{"compound": "O(2×1)/Mo(110) with threefold-hollow adsorption at θ_O = 0.5", "system": "Cl atom (bonded to 3 Mo of the surface) of reacted MoOCl4 (split into Cl3MoO (on Mo and O) and Cl (on Mo)), 0.89 nm⁻² coverage", "method": "r2SCAN ΔSCF on r2SCAN+rVV10 geometries", "remark": "its lab check passed, but had no case like this; other products may be lower", "Cl 2p3/2 binding energy (referenced to the Fermi level, calibrated to one measured line) [eV]": 198.88}
{"compound": "β-Si₃N₄(0001) (6.0 NH₂/nm², 6.0 NH/nm²)", "system": "Cl atom (bonded to In; one of 3 alike) of intact adsorbed InCl3, 0.67 nm⁻² coverage", "method": "HSE06 ΔSCF on r2SCAN+rVV10 geometries", "remark": "its lab check passed, but had no case like this", "chlorine 2p3/2 ionisation energy referred to the adsorbate-free surface's vacuum level after calibration against a single measured line [eV]": 202.90}
{"compound": "hydroxylated α-Al2O3(0001), with 15.3 bridging OH per nm²", "system": "Cl atom (in AlCl2; bonded to Al; accepting an H bond from O; one of 2 alike) of the adsorbed product of the step O-H* + AlCl3 → O-AlCl2* + HCl, coverage 0.73 per nm²", "method": "HSE06 ΔSCF on r2SCAN+rVV10 geometries", "remark": "its lab check passed, but had no case like this; the product may have lower forms", "chlorine 2p3/2 ionisation energy referred to the adsorbate-free surface's vacuum level after calibration against a single measured line [eV]": 202.32}
{"compound": "clean Ir(111) surface", "system": "Cl atom (bonded to Mo, and to Ir of the surface; Cl-Mo 2.41 Å, Cl-surface Ir 2.39 Å; one of 2 alike) of intact adsorbed MoCl5, 0.98 nm⁻² coverage", "method": "r2SCAN ΔSCF on r2SCAN+rVV10 geometries", "remark": "its lab check passed, but had no case like this; may be in another magnetic state", "Cl 2p3/2 binding energy (referenced to the Fermi level, calibrated to one measured line) [eV]": 198.11}